Relaxed structures from a DFT study of Ga on Si's site near the interface of SiO2 on the polar faces of GaN

They can include metastable forms and reference structures, such as a clean host or a free molecule. Learned potentials proposed many of the starting structures, and made any amorphous part.

A periodic cell (Ga80H6N75O73Si32, net moment 1 μB), relaxed in r2SCAN:
266
Lattice="11.4786 0 0 -0.4415 11.4701 0 0.483 -0.349 25.1699" pbc="T T T"
N 8.473 7.204 0.483
N 9.402 4.164 0.694
N 5.423 8.002 0.733
N 4.603 11.106 0.689
N 1.93 0.409 0.828
N 1.04 3.438 0.84
N 6.265 4.881 0.759
N 3.236 5.702 0.775
N 0.134 6.45 0.754
N 10.751 9.548 0.812
N 10.357 1.161 0.871
N 7.225 1.92 0.899
N 7.723 10.343 0.864
N 4.143 2.684 1.01
N 2.369 8.766 1.054
Ga 8.041 5.426 1.258
Ga 10.279 7.721 1.258
Ga 7.227 8.53 1.342
Ga 6.778 0.117 1.413
Ga 3.729 0.853 1.43
Ga 9.017 2.406 1.416
Ga 11.138 4.705 1.367
Ga 5.017 6.188 1.417
Ga 1.865 6.95 1.415
Ga 4.165 9.356 1.381
Ga 1.035 10.086 1.39
Ga 0.609 1.658 1.468
Ga 5.911 3.178 1.534
Ga 2.791 3.949 1.467
Ga 9.476 10.866 1.468
N 11.162 4.7 3.328
N 8.079 5.484 3.256
N 10.267 7.763 3.256
N 7.209 8.52 3.297
N 4.139 9.31 3.346
N 6.77 0.115 3.372
N 3.689 0.872 3.39
N 0.606 1.66 3.402
N 8.975 2.418 3.376
N 2.784 3.956 3.396
N 5.001 6.243 3.352
N 1.903 6.998 3.368
N 1.022 10.069 3.352
N 9.434 10.83 3.404
N 5.889 3.18 3.451
Ga 1.917 0.371 4.012
Ga 10.31 1.153 4.018
Ga 7.218 1.893 4.021
Ga 4.106 2.667 4.031
Ga 1.011 3.451 4.008
Ga 9.389 4.219 3.964
Ga 6.34 4.983 3.997
Ga 3.241 5.737 4.006
Ga 0.11 6.495 3.952
Ga 8.525 7.246 3.951
Ga 5.45 8.025 3.985
Ga 2.359 8.802 3.976
Ga 10.743 9.528 3.976
Ga 7.656 10.305 3.98
Ga 4.573 11.082 4.026
N 1.005 3.447 5.941
N 9.382 4.231 5.918
N 6.32 4.991 5.943
N 3.246 5.746 5.94
N 0.129 6.505 5.915
N 8.516 7.263 5.915
N 5.444 8.032 5.942
N 2.36 8.818 5.934
N 10.753 9.543 5.926
N 7.649 10.31 5.938
N 1.902 0.374 5.956
N 10.3 1.151 5.969
N 7.191 1.906 5.957
N 4.091 2.684 5.977
N 4.56 11.084 5.974
Ga 8.955 2.441 6.547
Ga 1.915 7.025 6.532
Ga 6.776 0.12 6.59
Ga 3.66 0.885 6.585
Ga 0.6 1.663 6.591
Ga 5.874 3.206 6.572
Ga 2.756 3.979 6.581
Ga 11.154 4.713 6.553
Ga 8.068 5.495 6.606
Ga 5.002 6.254 6.607
Ga 10.276 7.779 6.563
Ga 7.206 8.536 6.595
Ga 4.124 9.297 6.603
Ga 1.022 10.069 6.604
Ga 9.425 10.812 6.561
N 6.775 0.129 8.542
N 3.646 0.893 8.528
N 0.61 1.662 8.544
N 8.932 2.447 8.475
N 5.852 3.222 8.516
N 2.717 4.004 8.515
N 11.146 4.704 8.495
N 1.936 7.037 8.457
N 10.269 7.789 8.51
N 9.442 10.806 8.508
N 8.041 5.497 8.57
N 4.997 6.263 8.563
N 7.207 8.548 8.556
N 4.135 9.304 8.572
N 1.022 10.082 8.579
Ga 10.273 1.166 9.036
Ga 0.166 6.512 9.02
Ga 7.174 1.941 9.138
Ga 4.053 2.723 9.067
Ga 4.552 11.123 9.137
Ga 1.91 0.39 9.249
Ga 0.979 3.452 9.213
Ga 9.379 4.211 9.15
Ga 3.22 5.764 9.2
Ga 8.52 7.272 9.214
Ga 5.467 8.02 9.23
Ga 2.343 8.786 9.168
Ga 10.749 9.535 9.225
Ga 7.685 10.332 9.182
Ga 6.271 4.978 9.258
N 10.233 1.184 10.911
N 3.979 2.764 10.942
N 0.229 6.522 10.882
N 7.127 1.958 11.081
N 9.357 4.205 11.091
N 3.227 5.766 11.12
N 2.381 8.798 11.119
N 7.746 10.363 11.125
N 4.534 11.154 11.111
N 0.897 3.431 11.235
N 8.513 7.263 11.182
N 5.486 8.051 11.246
N 1.927 0.407 11.303
N 6.213 4.962 11.269
N 10.785 9.486 11.256
Ga 4.136 9.348 11.508
Ga 11.105 4.849 11.627
Ga 6.802 0.161 11.692
Ga 3.748 1.052 11.736
Ga 0.431 1.573 11.732
Ga 8.919 2.414 11.68
Ga 5.718 3.125 11.711
Ga 10.35 7.597 11.689
Ga 9.538 10.907 11.697
Ga 2.721 3.999 11.804
Ga 8.015 5.45 11.782
Ga 1.895 6.997 11.808
Ga 7.277 8.61 11.886
Ga 1.088 10.032 11.921
Ga 4.907 6.274 11.987
O 10.614 6.079 13.062
O 10.952 0.34 13.207
O 4.891 2.071 13.17
H 2.747 3.938 13.327
H 1.674 6.915 13.314
O 8.901 1.974 13.439
O 6.188 11.251 13.417
O 8.165 5.328 13.575
O 7.433 8.902 13.681
O 1.368 9.732 13.671
O 4.747 6.429 13.808
Si 9.593 5.599 14.248
Si 9.799 0.925 14.265
Si 7.072 10.319 14.385
O 8.479 11.105 14.736
Si 4.966 2.473 14.761
O 6.022 3.718 14.825
O 3.533 10.651 14.794
O 10.153 4.246 14.9
Si 2.338 9.528 14.925
O 3.077 8.09 14.963
Si 3.867 6.691 15.142
O 3.509 2.897 15.313
O 2.785 5.47 15.326
O 9.609 6.822 15.303
O 10.529 1.684 15.49
O 5.507 1.223 15.605
O 0.97 3.465 15.635
O 6.06 10.207 15.662
Si 4.725 11.119 15.811
Si 10.876 3.216 15.908
Si 2.474 3.993 15.911
O 7.286 5.932 16.005
Si 6.73 4.393 16.125
O 1.518 9.713 16.294
Si 8.465 6.999 16.421
O 7.887 3.394 16.643
O 4.698 6.802 16.569
O 8.162 8.584 16.601
O 10.428 10.022 16.73
O 5.571 4.46 17.266
O 4.137 10.975 17.294
O 10.331 3.432 17.435
Si 0.379 9.617 17.412
Si 8.977 9.746 17.406
O 2.587 4.039 17.5
O 8.024 11.037 17.589
Si 5.169 5.922 17.87
O 9.008 6.529 17.866
Si 8.793 3.273 17.992
O 0.225 8.083 17.974
O 0.78 10.689 18.579
O 8.572 1.874 18.742
O 6.491 6.424 18.712
Si 4.807 0.018 18.8
Si 7.951 0.395 18.896
Si 2.606 4.844 18.884
O 3.949 5.762 18.917
O 9.369 9.319 18.929
O 6.357 0.422 18.996
O 1.292 5.787 19.04
O 3.939 1.358 19.097
O 8.301 4.394 19.061
Si 8.038 5.996 19.05
Si 0.803 7.316 19.289
O 2.133 8.171 19.592
O 3.927 10.22 19.694
O 2.664 3.668 19.98
Si 1.155 -0.242 20.12
Si 3.073 2.126 20.241
O 8.08 11.154 20.247
O 1.682 1.274 20.333
Si 9.357 10.168 20.318
O 8.521 6.637 20.44
O 11.148 7.258 20.489
Si 2.866 9.303 20.484
O 10.649 11.107 20.576
O 1.659 10.271 21.029
Si 9.703 7.417 21.228
O 9.325 8.983 21.408
O 4.005 2.232 21.559
O 3.549 8.518 21.682
O 5.276 0.077 22.392
Si 4.801 1.554 22.78
O 9.609 6.807 22.763
Ga 2.647 8.415 23.197
O 6.019 2.339 23.521
O 11.056 4.639 23.538
O 4.97 4.677 23.514
O 1.067 7.656 23.506
O 5.583 8.969 23.457
O 1.178 0.583 23.569
O 9.953 2.213 23.596
O 8.39 4.373 23.634
O 2.323 5.021 23.61
O 6.915 6.562 23.674
O 8.19 8.634 23.831
O 9.819 10.609 23.804
Ga 5.469 10.71 23.843
O 7.679 -0.26 23.866
O 3.64 1.262 23.941
Ga 0.761 5.933 23.934
O 4.11 7.038 23.94
Si 8.495 7.062 23.911
Si 9.835 3.748 24.036
Ga 6.611 4.053 23.967
O 2.681 10.079 23.961
Ga 10.938 0.789 24.061
Si 5.695 7.58 24.144
Si 2.541 0.089 24.216
Si 3.744 5.41 24.163
Si 8.362 10.165 24.254
H 7.66 1.522 25.044
H 1.572 3.096 24.986
H 11.215 9.273 24.959
H 4.661 2.323 25.161

A periodic cell (Ga80H6N75O73Si32, charge +1), relaxed in r2SCAN:
266
Lattice="11.4786 0 0 -0.4415 11.4701 0 0.483 -0.349 25.1699" pbc="T T T"
N 8.477 7.207 0.486
N 9.409 4.165 0.697
N 5.426 8.001 0.735
N 4.604 11.103 0.703
N 1.939 0.4 0.822
N 1.046 3.434 0.841
N 6.273 4.881 0.759
N 3.24 5.703 0.778
N 0.143 6.454 0.764
N 10.756 9.549 0.82
N 10.361 1.159 0.869
N 7.23 1.918 0.9
N 7.725 10.343 0.867
N 4.148 2.683 1.015
N 2.367 8.766 0.98
Ga 8.048 5.427 1.258
Ga 10.281 7.725 1.261
Ga 7.227 8.533 1.345
Ga 6.78 0.115 1.417
Ga 3.732 0.852 1.438
Ga 9.022 2.405 1.414
Ga 11.146 4.702 1.367
Ga 5.023 6.187 1.415
Ga 1.882 6.983 1.402
Ga 4.134 9.343 1.365
Ga 1.057 10.063 1.384
Ga 0.615 1.65 1.464
Ga 5.917 3.177 1.532
Ga 2.795 3.95 1.469
Ga 9.479 10.866 1.467
N 11.168 4.702 3.33
N 8.084 5.485 3.258
N 10.271 7.763 3.261
N 7.212 8.521 3.299
N 4.137 9.309 3.349
N 6.773 0.116 3.376
N 3.691 0.874 3.396
N 0.61 1.66 3.401
N 8.98 2.419 3.375
N 2.789 3.957 3.4
N 5.006 6.242 3.353
N 1.906 7.002 3.372
N 1.027 10.069 3.36
N 9.436 10.831 3.405
N 5.894 3.181 3.451
Ga 0.112 6.495 3.949
Ga 1.919 0.373 4.013
Ga 10.314 1.153 4.016
Ga 7.223 1.894 4.02
Ga 4.113 2.668 4.03
Ga 1.016 3.451 4.006
Ga 9.393 4.219 3.962
Ga 6.346 4.982 3.996
Ga 3.247 5.736 4.001
Ga 8.527 7.246 3.951
Ga 5.454 8.025 3.98
Ga 2.362 8.804 3.975
Ga 10.745 9.53 3.974
Ga 7.659 10.306 3.981
Ga 4.577 11.083 4.022
N 1.008 3.449 5.943
N 9.387 4.234 5.919
N 6.322 4.994 5.944
N 3.245 5.75 5.941
N 0.135 6.508 5.918
N 8.52 7.265 5.917
N 5.445 8.035 5.942
N 2.361 8.818 5.94
N 10.757 9.546 5.929
N 7.652 10.313 5.939
N 1.904 0.375 5.96
N 10.303 1.154 5.969
N 7.194 1.909 5.957
N 4.094 2.687 5.979
N 4.562 11.085 5.974
Ga 8.958 2.442 6.546
Ga 1.917 7.027 6.533
Ga 6.78 0.123 6.588
Ga 3.663 0.887 6.583
Ga 0.6 1.664 6.591
Ga 5.88 3.208 6.569
Ga 2.76 3.978 6.575
Ga 11.157 4.714 6.551
Ga 8.072 5.497 6.606
Ga 5.006 6.258 6.603
Ga 10.278 7.781 6.561
Ga 7.21 8.54 6.594
Ga 4.127 9.301 6.604
Ga 1.024 10.072 6.606
Ga 9.427 10.815 6.561
N 6.777 0.133 8.54
N 3.648 0.897 8.528
N 0.613 1.667 8.546
N 8.935 2.451 8.474
N 5.855 3.226 8.515
N 2.72 4.009 8.519
N 11.15 4.71 8.498
N 1.937 7.042 8.466
N 10.273 7.792 8.513
N 9.445 10.81 8.508
N 8.043 5.501 8.569
N 4.996 6.267 8.564
N 7.208 8.551 8.555
N 4.136 9.309 8.572
N 1.024 10.088 8.582
Ga 10.275 1.169 9.037
Ga 0.165 6.516 9.019
Ga 7.177 1.943 9.137
Ga 4.06 2.723 9.062
Ga 4.556 11.128 9.138
Ga 0.98 3.453 9.213
Ga 9.379 4.214 9.15
Ga 3.223 5.768 9.191
Ga 8.52 7.276 9.214
Ga 5.47 8.026 9.232
Ga 2.347 8.797 9.169
Ga 10.75 9.542 9.229
Ga 7.686 10.336 9.182
Ga 1.912 0.396 9.255
Ga 6.275 4.981 9.256
N 10.233 1.19 10.911
N 3.978 2.77 10.94
N 0.228 6.531 10.887
N 7.128 1.962 11.079
N 9.36 4.21 11.09
N 3.226 5.774 11.125
N 2.384 8.809 11.122
N 7.745 10.368 11.124
N 4.535 11.161 11.109
N 0.898 3.437 11.243
N 8.514 7.268 11.18
N 5.487 8.056 11.245
N 1.928 0.414 11.308
N 6.213 4.966 11.266
N 10.784 9.493 11.257
Ga 4.142 9.358 11.516
Ga 11.101 4.854 11.636
Ga 6.803 0.166 11.696
Ga 3.751 1.055 11.743
Ga 0.426 1.572 11.745
Ga 8.919 2.418 11.682
Ga 5.723 3.129 11.713
Ga 10.346 7.607 11.698
Ga 9.534 10.913 11.699
Ga 2.722 4 11.787
Ga 8.016 5.455 11.781
Ga 1.897 7.014 11.785
Ga 7.278 8.614 11.887
Ga 1.083 10.042 11.927
Ga 4.919 6.281 11.989
O 10.618 6.087 13.067
O 10.952 0.349 13.206
O 4.89 2.065 13.161
H 2.76 3.957 13.318
H 1.673 6.927 13.302
O 8.89 1.969 13.436
O 6.177 11.238 13.414
O 8.166 5.33 13.57
O 7.43 8.895 13.68
O 1.35 9.721 13.673
O 4.75 6.426 13.806
Si 9.791 0.924 14.267
Si 9.59 5.598 14.252
Si 7.066 10.312 14.386
O 8.476 11.099 14.726
Si 4.958 2.465 14.758
O 6.015 3.709 14.823
O 3.525 10.633 14.791
O 10.152 4.241 14.892
O 3.055 8.072 14.939
Si 2.325 9.518 14.925
Si 3.858 6.681 15.134
O 3.493 2.893 15.286
O 2.768 5.459 15.284
O 9.604 6.819 15.308
O 10.517 1.681 15.493
O 5.484 1.211 15.603
O 0.96 3.456 15.633
O 6.054 10.2 15.66
Si 4.714 11.104 15.813
Si 10.865 3.212 15.91
Si 2.462 3.988 15.898
O 7.277 5.929 16.001
Si 6.722 4.389 16.124
O 1.512 9.697 16.297
Si 8.455 6.995 16.422
O 7.88 3.391 16.639
O 4.673 6.788 16.566
O 8.154 8.581 16.598
O 10.422 10.014 16.733
O 5.562 4.456 17.263
O 4.128 10.948 17.295
O 10.32 3.431 17.434
Si 0.372 9.612 17.417
Si 8.968 9.741 17.407
O 2.593 4.058 17.482
O 8.016 11.033 17.587
Si 5.159 5.916 17.871
O 8.998 6.527 17.868
Si 8.782 3.269 17.993
O 0.223 8.079 17.984
O 0.777 10.682 18.583
O 8.555 1.87 18.74
O 6.481 6.423 18.707
Si 4.795 0.002 18.799
Si 7.94 0.39 18.893
Si 2.599 4.843 18.879
O 3.943 5.761 18.922
O 9.36 9.313 18.931
O 6.344 0.408 18.995
O 1.282 5.779 19.041
O 3.925 1.344 19.079
O 8.287 4.391 19.06
Si 8.028 5.992 19.052
Si 0.795 7.307 19.297
O 2.129 8.155 19.609
O 3.91 10.216 19.711
O 2.653 3.656 19.961
Si 1.144 -0.248 20.123
Si 3.066 2.117 20.225
O 8.067 11.15 20.246
O 1.679 1.264 20.34
Si 9.345 10.166 20.317
O 8.513 6.631 20.444
O 11.144 7.254 20.501
Si 2.847 9.298 20.499
O 10.636 11.106 20.574
O 1.638 10.26 21.038
Si 9.693 7.417 21.226
O 9.312 8.983 21.409
O 4.013 2.231 21.535
O 3.533 8.504 21.696
O 5.275 0.089 22.409
Si 4.796 1.578 22.773
O 9.616 6.818 22.769
Ga 2.73 8.421 23.276
O 6.035 2.343 23.5
O 4.968 4.639 23.521
O 11.066 4.65 23.545
O 5.545 8.966 23.465
O 1.179 0.57 23.568
O 9.968 2.218 23.597
O 8.404 4.379 23.635
O 2.328 5.013 23.613
O 1.123 7.668 23.558
O 6.92 6.551 23.675
O 8.161 8.63 23.837
O 9.807 10.606 23.803
O 7.662 -0.268 23.87
O 3.631 1.31 23.934
Ga 0.776 5.931 23.944
O 4.138 7.008 23.923
Si 8.499 7.062 23.914
O 2.767 10.141 23.91
Ga 5.448 10.708 23.867
Si 9.846 3.751 24.039
Ga 6.628 4.06 23.965
Ga 10.939 0.783 24.057
Si 5.71 7.576 24.148
Si 2.555 0.114 24.209
Si 3.751 5.392 24.167
Si 8.352 10.162 24.256
H 7.664 1.518 25.045
H 1.579 3.092 24.988
H 11.223 9.276 24.966
H 4.655 2.319 25.167

A periodic cell (Ga80H6N75O73Si32, charge +1), relaxed in r2SCAN:
266
Lattice="11.4786 0 0 -0.4415 11.4701 0 0.483 -0.349 25.1699" pbc="T T T"
N 8.501 7.259 0.493
N 9.424 4.219 0.609
N 6.288 4.893 0.711
N 3.237 5.748 0.676
N 5.47 8.046 0.729
N 1.958 0.485 0.808
N 1.053 3.491 0.824
N 0.168 6.595 0.809
N 2.442 8.863 0.827
N 4.694 11.191 0.772
N 10.372 1.207 0.918
N 7.264 1.953 0.931
N 10.79 9.61 0.867
N 7.772 10.389 0.859
N 4.161 2.738 0.997
Ga 8.054 5.47 1.243
Ga 11.153 4.754 1.331
Ga 10.25 7.831 1.346
Ga 1.143 10.081 1.35
Ga 9.05 2.467 1.45
Ga 5.03 6.213 1.376
Ga 1.994 7.144 1.354
Ga 7.242 8.576 1.373
Ga 4.133 9.374 1.383
Ga 6.865 0.164 1.544
Ga 3.747 0.916 1.46
Ga 0.631 1.705 1.506
Ga 5.929 3.213 1.547
Ga 2.809 4.023 1.45
Ga 9.527 10.914 1.536
N 8.102 5.529 3.232
N 11.187 4.769 3.276
N 5.023 6.281 3.312
N 1.936 7.042 3.331
N 10.283 7.82 3.305
N 7.239 8.567 3.31
N 1.053 10.125 3.341
N 6.821 0.162 3.444
N 3.719 0.917 3.398
N 0.631 1.712 3.421
N 9.007 2.481 3.391
N 2.809 4.006 3.375
N 4.186 9.362 3.354
N 9.458 10.88 3.447
N 5.914 3.219 3.451
Ga 0.16 6.554 3.949
Ga 2.39 8.851 3.949
Ga 1.942 0.406 4.026
Ga 10.338 1.207 4.049
Ga 4.124 2.715 4.038
Ga 1.037 3.51 4.002
Ga 9.421 4.284 3.969
Ga 6.358 5.029 3.992
Ga 3.258 5.791 3.995
Ga 8.544 7.285 3.976
Ga 5.469 8.066 3.986
Ga 10.795 9.588 4.003
Ga 7.696 10.334 4.04
Ga 7.251 1.956 4.058
Ga 4.598 11.118 4.051
N 1.026 3.492 5.93
N 9.412 4.274 5.914
N 6.345 5.027 5.934
N 3.272 5.784 5.928
N 0.157 6.542 5.906
N 8.538 7.295 5.926
N 5.471 8.062 5.94
N 2.386 8.854 5.921
N 10.782 9.583 5.944
N 1.926 0.413 5.965
N 10.324 1.192 5.987
N 7.218 1.949 5.978
N 4.113 2.723 5.977
N 7.677 10.341 5.975
N 4.586 11.123 5.989
Ga 1.943 7.065 6.53
Ga 6.8 0.158 6.609
Ga 3.683 0.924 6.596
Ga 0.628 1.705 6.6
Ga 8.984 2.484 6.566
Ga 5.894 3.247 6.583
Ga 2.778 4.021 6.581
Ga 11.182 4.756 6.562
Ga 8.09 5.527 6.617
Ga 5.024 6.288 6.609
Ga 10.304 7.812 6.568
Ga 7.225 8.563 6.617
Ga 4.146 9.327 6.603
Ga 1.056 10.102 6.613
Ga 9.456 10.848 6.586
N 3.666 0.921 8.534
N 8.955 2.474 8.487
N 5.872 3.249 8.522
N 2.738 4.031 8.512
N 11.168 4.732 8.5
N 1.956 7.062 8.457
N 10.291 7.811 8.511
N 9.466 10.835 8.524
N 6.798 0.156 8.552
N 0.633 1.691 8.552
N 8.062 5.518 8.574
N 5.019 6.287 8.562
N 7.227 8.569 8.57
N 4.157 9.326 8.57
N 1.047 10.107 8.585
Ga 0.188 6.538 9.031
Ga 10.297 1.194 9.05
Ga 7.194 1.967 9.149
Ga 4.072 2.75 9.073
Ga 4.571 11.145 9.138
Ga 1.003 3.481 9.219
Ga 9.402 4.236 9.163
Ga 3.241 5.789 9.2
Ga 8.544 7.292 9.22
Ga 5.484 8.04 9.238
Ga 2.367 8.809 9.174
Ga 10.772 9.557 9.229
Ga 7.706 10.357 9.191
Ga 1.931 0.413 9.255
Ga 6.29 5.003 9.266
N 10.254 1.202 10.925
N 3.995 2.78 10.946
N 0.244 6.537 10.896
N 7.144 1.971 11.091
N 9.378 4.216 11.1
N 3.248 5.78 11.117
N 2.402 8.809 11.124
N 7.763 10.378 11.13
N 4.549 11.169 11.104
N 0.92 3.45 11.24
N 8.535 7.269 11.185
N 10.798 9.498 11.248
N 1.942 0.416 11.316
N 6.229 4.974 11.274
N 5.5 8.06 11.256
Ga 4.156 9.366 11.514
Ga 11.124 4.862 11.64
Ga 6.814 0.172 11.694
Ga 3.765 1.062 11.737
Ga 0.454 1.592 11.727
Ga 8.935 2.427 11.695
Ga 5.732 3.135 11.712
Ga 10.367 7.612 11.697
Ga 9.554 10.917 11.702
Ga 2.742 4.018 11.809
Ga 8.032 5.459 11.786
Ga 1.917 7.007 11.813
Ga 7.296 8.616 11.874
Ga 1.096 10.035 11.917
Ga 4.922 6.28 11.997
O 10.626 6.066 13.086
O 10.938 0.312 13.222
O 4.89 2.031 13.16
H 2.779 3.958 13.332
H 1.706 6.875 13.316
O 8.888 1.952 13.446
O 6.169 11.204 13.405
O 8.171 5.303 13.577
O 7.468 8.876 13.669
O 1.318 9.636 13.659
O 4.748 6.37 13.827
Si 9.782 0.897 14.271
Si 9.595 5.573 14.257
Si 7.069 10.282 14.367
O 3.493 10.572 14.742
Si 4.942 2.406 14.755
O 6.005 3.643 14.842
O 8.451 11.089 14.754
O 10.137 4.222 14.935
Si 2.304 9.441 14.899
O 3.067 8.02 14.978
Si 3.867 6.628 15.159
O 3.482 2.825 15.301
O 9.587 6.788 15.325
O 2.789 5.406 15.374
O 10.507 1.647 15.506
O 5.46 1.14 15.595
O 6.038 10.128 15.624
O 0.948 3.424 15.661
Si 4.697 11.027 15.748
Si 10.854 3.175 15.927
Si 2.463 3.921 15.923
O 7.265 5.851 16.018
Si 6.709 4.315 16.14
O 1.47 9.605 16.267
Si 8.428 6.929 16.428
O 4.694 6.746 16.594
O 8.077 8.502 16.617
O 7.863 3.317 16.666
O 10.357 9.903 16.682
O 4.111 10.831 17.233
O 5.553 4.389 17.285
Si 0.311 9.515 17.356
Si 8.91 9.67 17.381
O 10.307 3.365 17.463
O 2.587 3.918 17.52
O 7.974 10.972 17.578
Si 5.153 5.852 17.884
O 8.98 6.464 17.878
Si 8.769 3.201 18.012
O 0.164 7.99 17.968
O 0.699 10.62 18.498
Si 4.74 -0.03 18.696
O 6.467 6.348 18.748
O 8.518 1.801 18.763
Si 7.887 0.324 18.88
O 3.888 1.341 18.895
Si 2.601 4.739 18.888
O 3.924 5.68 18.928
O 9.324 9.255 18.908
O 6.286 0.341 18.978
O 1.257 5.655 19.041
O 8.288 4.325 19.088
Si 8.019 5.925 19.062
Si 0.778 7.194 19.242
O 2.15 8.011 19.488
O 3.766 10.263 19.672
O 2.68 3.574 20.014
Si 0.636 11.149 20.033
Si 3.087 2.014 20.134
O 7.991 11.058 20.235
O 1.716 1.146 20.29
Si 9.309 10.124 20.279
O 8.526 6.58 20.45
Si 2.744 9.213 20.358
O 11.183 7.158 20.519
O 10.567 11.122 20.491
O 1.485 10.087 20.918
Si 9.709 7.372 21.206
O 4.128 1.954 21.39
O 9.362 8.945 21.382
O 3.504 8.509 21.576
O 5.176 -0.141 22.639
Si 4.796 1.483 22.759
O 9.672 6.794 22.771
Ga 3.752 9.627 22.893
O 11.034 4.192 23.225
O 2.427 5.072 23.346
O 6.121 2.136 23.424
Ga 0.723 5.46 23.439
O 8.345 4.326 23.542
O 4.91 4.379 23.52
O 6.993 6.632 23.646
O 5.445 9.102 23.619
O 7.915 -0.221 23.734
O 1.134 1.044 23.674
O 9.658 2.045 23.707
O 2.321 10.321 23.692
O 4.362 6.899 23.756
O 8.209 8.682 23.794
O 10.003 10.559 23.846
O 3.62 1.42 23.893
Ga 6.605 3.93 23.945
Si 8.562 7.113 23.924
Si 9.724 3.615 23.979
Ga 10.9 0.82 24.128
Si 3.826 5.401 24.062
Ga 5.777 10.93 24.116
Si 2.449 0.326 24.219
Si 5.754 7.592 24.162
Si 8.52 10.173 24.27
O 0.402 6.8 24.598
H 1.577 3.029 24.977
H 11.219 9.34 25.018
H 7.766 1.55 25.077
H 4.641 2.375 25.15
